DFT results

Calculations on MnAl5 in P-62m with r²SCAN (remark: without LO-TO splitting) yield a highest optical phonon frequency at Γ of 428 cm-1.

With MACE-MPA-0 (machine-learned potential), we obtain for Hf2RhAg3 in P4mm (remark: without LO-TO splitting) a highest optical phonon frequency at Γ of 157 cm-1.

With GGA-PBEsol, we obtain for Cd3ZnSe3Te in Pm (-2.4% biaxial strain in the (010) plane, other dimensions held) (remark: without LO-TO splitting) a highest optical phonon frequency at Γ of 232 cm-1.

With MACE-MPA-0 (machine-learned potential), we obtain for La2PtSe in R-3m (remark: without LO-TO splitting) a highest optical phonon frequency at Γ of 118 cm-1.